Computed values

Task: estimate the DFT-r2SCAN result for vanadium-site Mo in L12 VCo3 (1 out of 8).
Answer: lattice parameter along the a axis 3.486 angstrom, ⟨d⟩ from the doped site to its 12 NNs 2.486 angstrom and atomic volume change ΔΩ/Ω0 0.877 %